DFT results

r²SCAN+rVV10//rev-vdW-DF2 predicts that the reaction HCOOH* → HCO* + OH* on Ru(0001) (remark: the same calculation in rev-vdW-DF2 missed its lab check) has a forward activation barrier from the adsorbed reactant of 0.23 eV and an energy of the activated complex relative to the reactant in the gas phase of -0.79 eV. RPBE//rev-vdW-DF2 predicts that the cleavage of adsorbed CH3CH into adsorbed CH3C and one H adatom on the Si-terminated (021) face of TiSi2 in the C49 structure (lattice constants ordered a < c < b) has a forward activation barrier from the adsorbed reactant of 0.79 eV. optB88-vdW//rev-vdW-DF2 predicts that the reaction SiCl3CH3* → SiCl2CH3* + Cl* on Ni(111) (remark: the same calculation in rev-vdW-DF2 missed its lab check) has a forward activation barrier from the adsorbed reactant of 0.46 eV and an energy of the activated complex relative to the reactant in the gas phase of -0.15 eV. optB88-vdW//rev-vdW-DF2 gives the reaction cyclo[CH2CH2CH2CH2CH2CH2CH2CH]* → cyclo[CH2CH2CH2CH2CH2CH2CHCH]* + H* on Si-terminated IrSi(011) (axes b < a < c) (remark: the same calculation in rev-vdW-DF2 missed its lab check) a forward activation barrier from the adsorbed reactant of 1.03 eV. RPBE//rev-vdW-DF2 predicts that the reaction SiH3N(C(CH3)(NCH(CH3)2))(CH(CH3)2)* → iPr-amd* + SiH3* on Si-terminated CoSi2(111) (iPr-amd: N,N'-diisopropylacetamidinate) (remark: the reactant is unbound in this method, so this means little) has a forward activation barrier from the adsorbed reactant of 0.63 eV. RPBE//rev-vdW-DF2 gives the reaction SiHCl2* → SiHCl* + Cl* on Si-terminated ZrSi2(021) (axes c < a < b) a forward activation barrier from the adsorbed reactant of 0.53 eV. rev-vdW-DF2 gives WO(OH)* → WO* + OH* on Si-terminated tetragonal WSi2(112) (remark: this method missed its lab check) a forward activation barrier from the adsorbed reactant of 0.44 eV. rev-vdW-DF2 gives the ring-opening step cyclo[CCH(O)CH2CH2CCHCH2CH]* -> CCHCH2CHCCH2CH2CHO* on the Ir(111) surface (remark: this method missed its lab check) a forward activation barrier from the adsorbed reactant of 0.90 eV. r²SCAN+rVV10//rev-vdW-DF2 predicts that the surface dissociation step CH3CH(CH3)NC(CH3)NC(CH2)CH3* + * → CH3CH(CH3)NC(CH3)NC(CH)CH3* + H* on Co/Si-terminated CoSi(100) (remark: the same calculation in rev-vdW-DF2 missed its lab check; the slab's lower magnetic state isn't used) has a forward activation barrier from the adsorbed reactant of 1.36 eV. RPBE//rev-vdW-DF2 gives *OH → *H + *O on Rh(111), O precoverage 9.9 atoms/nm² (1.01 nm² cell) (remark: the layer rearranges into a higher form than its reference, and a lower one may exist; the search may have missed a lower arrangement of the layer) a forward activation barrier from the adsorbed reactant of 1.46 eV and a change in apparent activation energy relative to the clean surface, both measured from the gas phase of 1.37 eV. optB88-vdW//rev-vdW-DF2 gives the reaction cyclo[CH2CH2CH2CH2CH2CH2]* → cyclo[CH2CH2CH2CH2CH2CH]* + H* on W(110) (remark: the same calculation in rev-vdW-DF2 missed its lab check) a forward activation barrier from the adsorbed reactant of 0.76 eV and an energy of the activated complex relative to the reactant in the gas phase of 0.05 eV. optB88-vdW//rev-vdW-DF2 gives the reaction TaCp(CO)2* → TaCp(CO)* + CO* on Si-terminated TaSi2(10-12) (remark: the same calculation in rev-vdW-DF2 missed its lab check; the surface itself rearranges; the barrier may be too low, as DFT didn't follow the whole path) a forward activation barrier from the adsorbed reactant of 0.59 eV.